First-principles data

The (110) surface of CsRbC2O4 (Pmc21) was studied in r²SCAN+rVV10, where its valence band maximum below the vacuum level equals 4.96 eV.
NaGeB3 (Cmcm) was studied in r²SCAN+rVV10, where its mean atomic volume equals 12.4 Å3/atom.
Within r²SCAN+rVV10, Cd2P3Cl (C2/c) is found to have an E_f of -0.50 eV atom⁻¹.
K2Sc4S5 (P-3m1) was studied in r²SCAN+rVV10, where its mean atomic volume equals 22.3 Å3/atom.
Within r²SCAN, VW4Ge2Si (I4/mcm) is found to have a bulk elastic modulus of 263 GPa.
Within r²SCAN, CrPt4Ga2 (Ibam) is found to have an E_compound − E_competing phases of 107 meV atom⁻¹ and a density of states at the Fermi level of 0.31 per eV per atom.
B2CS (I-42d) was studied in r²SCAN, where its theoretical E_gap equals 1.63 eV.
Within HSE06 with spin-orbit coupling, PbS2 (I4/mcm) is found to have a HSE06 direct–fundamental gap difference including SOC of 0.87 eV and a HSE06 energy gap without minus with spin-orbit interaction of 0.28 eV.
The (102) surface of PbLa7GaAl7O24 (P1) was studied in r²SCAN (remark: may be polar), where its surface energy equals 1.46 J m⁻².
Within r²SCAN+rVV10, K3NaHf2Te6 (C2/m) is found to have an E_f of -1.17 eV atom⁻¹.
Within r²SCAN+rVV10, Sn2O3 (R-3) is found to have a bulk elastic modulus of 40 GPa.
Sr3MoO6 (P21/c) was studied in r²SCAN, where its shear modulus G equals 52 GPa and its Young's modulus equals 136 GPa.
KCo2Sb2 (I4/mmm) was studied in r²SCAN+rVV10, where its bulk elastic modulus equals 32 GPa.
PbB2O4 (Pbcn) was studied in HSE06, where its theoretical minimum direct band gap equals 4.92 eV and its theoretical band-gap energy (incl. SOC) equals 4.38 eV.
RaLa9Ge2S8 (P4/nmm) was studied in r²SCAN, where its bulk elastic modulus equals 66 GPa.
Within r²SCAN, Cs3Cu6Ti2ReTe4Se8 (P1) is found to have a net spin moment of 0.00 μ_B/atom.
Within r²SCAN+rVV10, KSr2Cr4P4 (C2/m) is found to have an exfoliation energy of 29.6 meV Å⁻² and an exfoliation energy without dispersion correction of 21.1 meV Å⁻².
Ti3Ni2Si3 (Cmcm) was studied in r²SCAN, where its mean formation energy of a set of vacancies equals 1.89 eV.
Within r²SCAN, LaRuOsSi2 (Cmme) is found to have a net spin moment of 0.00 μ_B/atom.
Within PBEsol, NiCo4Te10 (C2/m) is found to have a mean atomic volume of 21.5 Å3/atom.
A neutral Mg vacancy defect in Ag3Mg6ZnAl2Te12 (I-42m) (Mg-rich) was studied in r²SCAN, where its defect formation enthalpy ΔH_f equals 2.84 eV.
Ba2Cu3O5 (Cmmm) was studied in r²SCAN+U, where its shear modulus G equals 50 GPa and its Young's modulus equals 129 GPa.
Within r²SCAN+U, CsNiO2F (Ama2) is found to have a net spin moment of 0.00 μ_B/atom.
Within r²SCAN+rVV10, the (01-1) surface of KV3Te3 (P-1) is found to have a surface energy of 0.32 J m⁻².
Within r²SCAN, the (0001) surface of brizziite (NaSbO3) is found to have a surface energy of 0.35 J m⁻².
The (100) surface of Cr4ZrN5 (I4/m) was studied in r²SCAN, where its surface energy equals 1.98 J m⁻².
Ba7B30 (P4/mmm) was studied in r²SCAN, where its calculated density equals 4.29 g/cm³, its E_compound − E_competing phases equals 33 meV atom⁻¹, its cohesion energy equals 5.85 eV atom⁻¹ and its density of states at the Fermi level equals 0.06 per eV per atom.
Within RPA on RPBE's orbitals, for r²SCAN's lowest face, BaSrHf2O6 (P4/mmm) is found to have a surface energy γ (RPA) of 1.31 J m⁻².
Within r²SCAN+rVV10, the (10-12) surface of Ca2NiCuAs2 (P-6m2) (treated as non-magnetic) is found to have a surface energy of 1.15 J m⁻².
Pd7Sc2Nb12Mo8Se8S32 (R3m) (treated as non-magnetic) was studied in r²SCAN, where its mean atomic volume equals 18.7 Å3/atom.
Within r²SCAN, Sm4RhSn4 (C2/m) is found to have a calculated density of 8.13 g/cm³, an E_compound − E_competing phases of 15 meV atom⁻¹ and a density of states at the Fermi level of 0.52 per eV per atom.
The (0001) surface of RbAlGeO4 (P31c) was studied in r²SCAN (remark: may be polar), where its surface energy equals 1.33 J m⁻².